- Mo5 Nb1 Pt2 in #115: PBEsol DOS within ~0.4 eV of EF 1.048 states/eV per atom